formula & space group & system & theory & remark & result \\
\hline
ordered Ga0.75Al0.25N & I-42m & neutral V(Ga) (site 2 of 2), 32-atom host supercell & LDA & doubtful: the moment doesn't fit the electron count, so bands are partly filled on this k-mesh & total magnetization of the cell 0.867 Bohr magnetons; largest single-site spin moment (m_max) 0.207 Bohr magnetons \\
AuCoIr10 & C2/m & - & WC & doubtful: it includes the strain energy of another functional's geometry & E_form 0.16 eV/atom \\
SrMn2F6 & P-31m & - & GGA-PBEsol & doubtful & hole effective mass mh* harmonically averaged over directions 5.489 m₀ \\
Al3Ga4As7 & Imm2 & neutral V(Ga) (site 2 of 4), 28-atom supercell, elemental reference states & GGA-PBEsol & - & formation enthalpy 3.43 eV \\
Cu3Au & Pmmm & - & HSE06 & - & density of states within about 0.4 eV of the Fermi energy 0.233 states/eV per atom \\
Ga2Ba3Ge2 & Immm & (010) facet, 12.4 Å thick film & WC & - & work function 2.05 eV \\
MoV6Ge & Pm-3 & - & GGA-PBEsol & - & volume 13.4 A^3/atom \\
Mo2Pd10Cu3Ag & Amm2 & - & MACE-MPA-0 (machine-learned potential) & - & S-wave velocity of the polycrystalline material 2.496 km s⁻¹; Debye temperature derived from elastic moduli 338.3 K \\